{"compound": "Sr3Cu2Sc2O5S2", "space_group": "I4/mmm", "method": "DFT-r2SCAN", "total magnetic moment per atom [μB per atom]": 0.0}
{"compound": "cubic ZnS(110) on a Sr₃V₂O₈(011̄2) substrate", "method": "r2SCAN+rVV10", "work of separation per unit area [J/m^2]": 1.07, "shortest nearest-neighbor distance across the interface [Å]": 2.02, "interface dipole (ID) [eV]": 1.90}
{"compound": "interface of Ga₀.₅In₀.₅As with Ga₀.₅Al₀.₅As, strained to AlAs (001)", "method": "HSE06 + spin-orbit coupling", "conduction band offset of Ga0.5Al0.5As with respect to Ga0.5In0.5As [eV]": 0.722, "valence band offset of Ga0.5In0.5As with respect to Ga0.5Al0.5As [eV]": 0.456, "calculated Eg(In₀.₅Ga₀.₅As) [eV]": 0.767, "calculated Eg(Al₀.₅Ga₀.₅As) [eV]": 1.94}
{"compound": "tetragonal Ta₂Fe", "space_group": "No. 140", "method": "DFT-PBEsol", "calculated density [g/cm³]": 15.21, "energy above the lowest-energy combination of other phases [meV per atom]": -5, "density of states at the Fermi level [per eV per atom]": 0.96}
{"compound": "ZrC(100) on a Pd₄S(001) substrate", "method": "r2SCAN+rVV10", "work of separation per unit area [J/m^2]": 3.16, "shortest nearest-neighbor distance across the interface [Å]": 2.06, "contact potential difference (CPD) [eV]": -0.868}
{"compound": "MgCl₂(0001) on top of CdTe(111)A, coincidence cell 3", "method": "r2SCAN+rVV10 with HSE06 band edges", "valence band offset of MgCl₂ with respect to CdTe [eV]": -4.07, "conduction band offset of MgCl₂ with respect to CdTe [eV]": 1.64}
{"compound": "MgO(100) on a KMnF₃(100) substrate", "method": "r2SCAN+rVV10", "work of separation per unit area [J/m^2]": 1.45, "shortest nearest-neighbor distance across the interface [Å]": 2.09, "interface dipole (ID) [eV]": 0.0508}
{"compound": "Nb₂Se(100) on a cubic ZnS(110) substrate", "method": "r2SCAN+rVV10", "remark": "this method failed a lab check: work of separation", "work of separation per unit area [J/m^2]": 0.941}
{"compound": "I41/amd ZrSiO4(110) on I41/amd YPO4(110), fit 2", "method": "r2SCAN+rVV10", "work of separation per unit area [J/m^2]": 2.69, "shortest nearest-neighbor distance across the interface [Å]": 2.23, "interface dipole (ID) [eV]": 0.315}
{"compound": "Fm-3m Ag(110) on Pm-3m Sr3BiN(110)", "method": "r2SCAN+rVV10", "remark": "this method failed a lab check: work of separation", "work of separation per unit area [J/m^2]": 1.30}
{"compound": "Pt(100) contact to hexagonal GaN(101̄0)", "method": "r2SCAN+rVV10 with HSE06 band edges", "remark": "this method failed a lab check: a barrier's change between two metals on one substrate", "Ec − EF at the interface [eV]": 1.82, "EF − Ev at the interface [eV]": 1.38, "measured": "Pt on GaN: Schottky barrier for electrons 0.8 eV (film, n-type, unintentionally doped, approximate value, current-voltage), Schottky barrier for holes 1.4 eV (chemically cleaned, air-exposed surface, SXPS)"}
{"compound": "interface of Ge with Ge₀.₆₂₅Si₀.₃₇₅, strained to Si₀.₅Ge₀.₅ (001)", "method": "HSE06 + spin-orbit coupling", "conduction band offset of Ge0.625Si0.375 with respect to Ge [eV]": -0.136, "valence band offset of Ge with respect to Ge0.625Si0.375 [eV]": 0.391, "calculated Eg(Ge) [eV]": 0.681, "calculated Eg(Si₀.₃₇₅Ge₀.₆₂₅) [eV]": 0.936}
{"compound": "PrOCl(001) on top of PrSF(001)", "method": "r2SCAN+rVV10 with HSE06 band edges", "remark": "4f levels left out", "valence band offset of PrOCl with respect to PrSF [eV]": -0.945, "conduction band offset of PrOCl with respect to PrSF [eV]": 2.87}
{"compound": "Fm-3m NaCl(100) on P4/nmm ThOSe(001)", "method": "r2SCAN+rVV10", "work of separation per unit area [J/m^2]": 0.468, "shortest nearest-neighbor distance across the interface [Å]": 2.82, "interface dipole (ID) [eV]": -1.07}
{"compound": "CaSnF₆(011̄2) on a HfO₂(011) (Pbca) substrate", "method": "r2SCAN+rVV10", "work of separation per unit area [J/m^2]": 1.02, "shortest nearest-neighbor distance across the interface [Å]": 2.13, "interface dipole (ID) [eV]": 0.885}
{"compound": "Pm-3m KMgF3(100) on Pnma SrHfO3(010)", "method": "r2SCAN+rVV10", "work of separation per unit area [J/m^2]": 2.12, "shortest nearest-neighbor distance across the interface [Å]": 1.95, "interface dipole (ID) [eV]": 0.567}
{"compound": "CaTe(100) on top of SrCaSn(100)", "method": "r2SCAN+rVV10 with HSE06 band edges", "valence band offset of CaTe with respect to SrCaSn [eV]": -1.87, "conduction band offset of CaTe with respect to SrCaSn [eV]": -0.469}
{"compound": "BeSe(110) on a CdTe(110) substrate", "method": "r2SCAN+rVV10", "work of separation per unit area [J/m^2]": 0.196, "shortest nearest-neighbor distance across the interface [Å]": 2.56, "interface dipole (ID) [eV]": 0.305}
{"compound": "Sb on InGaAs2(110)", "method": "DFT-r2SCAN", "specific interfacial energy [J/m^2]": 0.590}
{"compound": "interface of Ga₀.₄₃₇₅In₀.₅₆₂₅As with In₀.₃₇₅Al₀.₁₂₅Ga₀.₅As₀.₃₇₅Sb₀.₆₂₅, strained to InP (001)", "method": "HSE06 + spin-orbit coupling", "conduction band offset of In0.375Al0.125Ga0.5As0.375Sb0.625 with respect to Ga0.4375In0.5625As [eV]": 0.551, "valence band offset of Ga0.4375In0.5625As with respect to In0.375Al0.125Ga0.5As0.375Sb0.625 [eV]": -0.569, "calculated Eg(In₀.₅₆₂₅Ga₀.₄₃₇₅As) [eV]": 0.601, "calculated Eg(In₀.₃₇₅Al₀.₁₂₅Ga₀.₅As₀.₃₇₅Sb₀.₆₂₅) [eV]": 0.582}
{"compound": "Ar(100) on a B₆O(011̄2) substrate", "method": "r2SCAN+rVV10", "work of separation per unit area [J/m^2]": 0.129, "shortest nearest-neighbor distance across the interface [Å]": 3.55, "interface dipole (ID) [eV]": -0.100}
{"compound": "Cu(001) on MgO(110) (rock salt structure)", "method": "r2SCAN+rVV10", "remark": "this method failed a lab check: a work of adhesion's change between two substrates", "interface separation energy [J/m^2]": 1.83, "effective work of adhesion min(W_sep, 2γ_metal) [J/m^2]": 1.83, "Young–Dupré contact angle [degrees]": 95.4, "measured": "Cu on MgO: work of adhesion 1.92 J/m² ((100) face, solid metal particles, ultrahigh vacuum, adsorption calorimetry)"}
{"compound": "SrCl₂(111) on a PdSe₂(001) substrate", "method": "r2SCAN+rVV10", "work of separation per unit area [J/m^2]": 0.256, "shortest nearest-neighbor distance across the interface [Å]": 3.24, "interface dipole (ID) [eV]": 0.0730}
{"compound": "Ti₂AlN(0001) contact to ZnCl₂(110)", "method": "r2SCAN+rVV10 with HSE06 band edges", "remark": "this method failed a lab check: a barrier's change between two metals on one substrate", "Ec − EF at the interface [eV]": 1.35, "EF − Ev at the interface [eV]": 4.21}